First-principles data

Formula, Symmetry, Case, Functional, Calculated band gap [eV]
cubic LaOH(110) surface, F-43m, 9.9 Å film, hybrid DFT (HSE06), 4.16